Calculated properties

reaction Ti(CH3CH(CH3)O)N* + H* → TiN* + CH3CH(CH3)OH* on N/Ti-terminated TiN(100)
functional: r²SCAN+rVV10//rev-vdW-DF2
remark: the same calculation in rev-vdW-DF2 missed its lab check; the saddle is only one stage's, and another may be higher; DFT didn't follow the whole path
Ea relative to separately adsorbed reactants: 2.24 eV

free-standing monolayer h-BN with a 21.8° tilt boundary of pentagons and heptagons, with B-B bonds, in a periodic sheet of 96 atoms
functional: r²SCAN+rVV10
remark: the cell has a second, opposite boundary
highest filled level relative to the vacuum (upper face): -5.38 eV
lowest empty level relative to the vacuum (upper face): -2.05 eV